Mg5Zn3O8 (I4/mmm, tetragonal) by r2SCAN -> E_f -2.44 eV per atom
Th3Ni13B2 (P6/mmm, hexagonal) by r2SCAN -> volume 13.1 Å³/atom
B7C4N7 (Cc, monoclinic) by r2SCAN -> volume 9.3 Å³/atom
CaTi2O5 (Pnma, orthorhombic) by r2SCAN -> bulk elastic modulus 99 GPa
Lu6Zr13N20 (R-3m, rhombohedral) by r2SCAN -> E_f -1.92 eV per atom
FeSiAsP (Pnma, orthorhombic), (010) surface plane, ISPIN = 1 by r2SCAN -> surface formation energy 1.44 J/m2
KSrRh3PtBi4 (P-1, triclinic), (010) surface plane, slab: large by RPBE (remark: relaxed again into space group P2_1/m, with a volume 8% larger than its try's) -> DFT (RPBE) adsorption energy for H* -0.15 eV, DFT (RPBE) adsorption energy for S* -0.85 eV, ΔE_H* − ΔE_S* (RPBE) 0.70 eV
Rb2BeSe2 (Ibam, orthorhombic) by r²SCAN+rVV10 -> bulk elastic modulus 26 GPa
Zr7MoN8 (Fm-3m, cubic), (100) surface plane, slab: large by r2SCAN -> ΔE_H* (r2SCAN) -0.67 eV
SiSe2 (I-42d, tetragonal), (110) surface plane by r2SCAN -> surface formation energy 0.54 J/m2
Na2VCl6 (R-3, rhombohedral) by HSE06 -> calculated minimum direct band gap 2.39 eV
TlGa5(OH)6F12 (P-1, triclinic) by HSE06 -> calculated energy gap including spin-orbit interaction 4.46 eV